{"formula": "Ti2MnO6", "sg": "P21/c", "case": "temperature: 1500, phases: crystal", "xc": "r²SCAN", "crystal volume V at T = 1500 K from ab initio MD [Å³ per atom]": 10.43}